crystal & system & theory & remark & theoretical mean energy of the majority-spin C p level in the gap (above the valence band edge) [eV] & theoretical bottom of the majority-spin C p level in the gap (above the valence band edge) [eV] & theoretical top of the majority-spin C p level in the gap (above the valence band edge) [eV] & filling of the majority-spin C p level in the gap [%] & share on C of the majority-spin C p level in the gap [%] \\
\hline
InAlP$_{2}$ in the P-4m2 structure with 12.5% C occupancy of the In sublattice (1.4×10²¹ cm⁻³) & ordered alloy, periodic array of neutral dopants, at the undoped r2SCAN lattice, site symmetry m, no spin-orbit coupling & r2SCAN meta-GGA & not checked against measurements; another form is close in energy, and other methods may prefer it & 0.33 & 0.16 & 0.47 & 100 & 29 \\